Q: What does HISS+SOC give for cubic Rb3CoH6 (110) (Fm-3m) (11.9 Å film)?
A: The IP is 4.9 eV.

Task: estimate the r²SCAN result for Li2O (Pnma).
Answer: lattice parameter a 5.055 Å, length of lattice vector b 3.090 Å and cell parameter along the c axis 5.813 Å

Task: estimate the r2SCAN+rVV10 result for a substitutional indium impurity at the ruthenium site (InRu) (site 1 of 2) in orthorhombic Ba4Ru3O10 (Cmce) (1 in 6) (remark: doubtful: it includes the strain energy of another functional's geometry).
Answer: substitution energy -0.7 eV

Task: estimate the HISS+SOC result for AlB2-type BaGa2.
Answer: DOS near EF (about ±0.4 eV) 0.407 states/eV per atom